Compound; Space group; Functional; Result
Mn4C2PSe; P-6m2, No. 187; r2SCAN+SOC; net magnetic moment 1.32 μB/atom
Y4TiN5; I4/m, No. 87; BEEF-vdW; density of states within about 0.2 eV of the Fermi level 0.210 states/eV per atom